{"compound": "CuAu-I Ga₀.₅Al₀.₅As", "system": "substitutional strontium impurity at the gallium site, chemically ordered alloy", "method": "r2SCAN", "Bader charge of the Sr atom in charge state -1 [e]": 1.40}
{"compound": "cyclo[C(CH₃)CH₂CH₂CHCH] on D0₂₃ ZrAl₃(110) with Al termination", "method": "rev-vdW-DF2", "remark": "this method missed its lab check", "formation energy w.r.t. CH₄(g) + H₂(g) [eV]": 4.72}
{"compound": "β-Si₃N₄(0001) with 6.0 × 10¹⁴ NH₂/cm² and 6.0 × 10¹⁴ NH/cm²", "system": "etch step (*N)2SnF2 + HF(g) + H2O(g) → (*N)SnF3···*NH + H2O(g) (HF adding across the Sn-N back bond, with H2O as the proton's relay; once the site has reacted with 1 HF; Sn in place of the reacting Si atom; the site also has a dative bond to *NH2), 1.50 nm² surface cell", "method": "transition-state theory on r2SCAN+rVV10", "remark": "this method missed its lab check on barriers; a proton is already shared or passed in the adsorbed state", "log₁₀ of the surface reaction rate constant k (s⁻¹) from the adsorbed state at 25 °C": 2.4, "log₁₀ of the surface reaction rate constant k (s⁻¹) from the adsorbed state at 250 °C": 6.2, "log₁₀ of the surface reaction rate constant k (s⁻¹) from the adsorbed state at 600 °C": 8.2}
{"compound": "TaI₅* ⟶ TaI₄* + I* on a 6.5 nm⁻² I-precovered, Si-terminated TaSi₂(101̄2) surface", "system": "surface cell area 1.53 nm²", "method": "rev-vdW-DF2", "remark": "the surface itself rearranges; the search may have missed a lower arrangement of the layer; the barrier may be too low, as DFT didn't follow the whole path", "TS Ta···I distance (bond cleavage) [angstrom]": 4.49, "ν_imag of the transition state (magnitude, slab frozen) [cm^-1]": 27, "net adsorbate charge at the transition state from Bader analysis [e]": -0.03, "ΔZPE‡ (forward) [eV]": -0.01}
{"compound": "Ag/graphene (single adatom) at 3% biaxial tension", "method": "r2SCAN+rVV10", "remark": "this method missed its lab check on metal adatoms", "adsorption energy referenced to the isolated gas-phase atom (negative if bound) [eV]": -0.289}
{"compound": "amorphous mixed oxide of indium, gallium and zinc in the atomic proportions 2:3:1", "system": "O atom (bonded to 2 In and 2 Ga; to 1 In and 2 Ga without the defect; 2.95 Å from the defect) at an O vacancy holding one H (charge -1; as H on metal; the missing O was bonded to 3 In; nearest metals In at 1.8 Å, In at 2.3 Å, In at 2.5 Å, Zn at 2.9 Å and Ga at 3.0 Å)", "method": "r2SCAN", "remark": "such values missed their lab check; a learned potential made the glass; metals trap two of the electrons, and in HSE06 such forms are almost never as stable as charge +1", "C_Q(¹⁷O) [MHz]": -3.36, "quadrupolar asymmetry parameter ηQ": 0.70}
{"compound": "N vacancy with added O near the interface of SiO2 on Si3N4 (model 2)", "system": "0.0 Å deep in a-Si₃N₄, measured from interface 1", "method": "HISS", "remark": "one site in one model; not checked against measurements", "passivation reaction energy referenced to O₂ molecules, with the Fermi level at mid-gap of amorphous Si₃N₄ (negative = exothermic) [eV]": -5.06, "passivation reaction energy using H₂O as the source and giving off H₂ (negative for exothermic), with EF at mid-gap of amorphous Si₃N₄ [eV]": -2.30}
{"compound": "La₂Si₂O₇ glass", "system": "reaction Si-O + CH3OH → Si-OCH3 + H-O of one molecule with one Si-O bond, one bond chosen as representative, 1.66 Å long, coordination 4 O at the attacked Si and 2 Si at the leaving O, angle at that O 118°", "method": "r2SCAN on r2SCAN+rVV10 geometries", "remark": "the same calculation in r2SCAN+rVV10 missed its lab check on reaction energies; a learned potential made the glass; other bonds change too; the search is unsure in glasses with a metal", "reaction energy ΔE referenced to the isolated molecule and the bare glass, negative if favorable [eV]": 1.45}
{"compound": "gaseous Co(MeCp)2", "system": "name: bis(methylcyclopentadienyl)cobalt", "method": "G0W0@ωB97X-D3(BJ)//ωB97X-D3(BJ)", "remark": "not checked against measurements", "ionisation energy of occupied level 13, counted from the highest, degenerate levels grouped [eV]": 9.2, "ionisation energy of occupied level 14, counted from the highest, degenerate levels grouped [eV]": 10.1, "ionisation energy of occupied level 15, counted from the highest, degenerate levels grouped [eV]": 12.1, "ionisation energy of occupied level 16, counted from the highest, degenerate levels grouped [eV]": 12.3, "ionisation energy of occupied level 17, counted from the highest, degenerate levels grouped [eV]": 12.6, "ionisation energy of occupied level 18, counted from the highest, degenerate levels grouped [eV]": 13.2}
{"compound": "one germanium atom incorporated on the silicon sublattice of TiSi at 0.7 Å below the Si/Ti-terminated (210) face", "system": "unit-cell axes b < c < a", "method": "RPBE on rescaled rev-vdW-DF2 geometries", "remark": "the same calculation in rev-vdW-DF2 missed its lab check on pure metals", "Ge-for-Si substitution energy vs. solid germanium and silicon [eV]": 0.16, "ΔE_seg (this site minus the equivalent site at 5.0 Å depth) [eV]": -0.30}
{"compound": "Co(CO)₄* dissociation to Co(CO)₃* + CO* on Si-precovered CoSi(100) (Co/Si termination, 13.7 Si adatoms nm⁻²)", "system": "surface cell area 1.17 nm²", "method": "optB88-vdW//rev-vdW-DF2", "remark": "the same calculation in rev-vdW-DF2 missed its lab check on clean surfaces' barriers; the saddle has no imaginary mode on a rigid slab; the surface itself rearranges; the clean surface's value is doubtful", "ΔΔE_TS (covered − clean, each vs. gas phase) [eV]": 0.72}
{"compound": "hexagonal La₂O₃", "system": "substitutional germanium impurity at the lanthanum site complexed with a substitutional yttrium impurity at the lanthanum site, charge 0, spin 1/2, about Cs symmetry, nucleus: Ge with 4 O at 1.88 to 1.93 Å, part of the defect and with the most spin", "method": "DD-PBE0 on HSE06 geometries", "remark": "this charge is never the stable one; the isotropic part lacks core polarization", "a_iso(⁷³Ge) [MHz]": -703, "uniaxial part (A∥ − A_iso)/2 of the Ge-73 hyperfine tensor [MHz]": -12.6}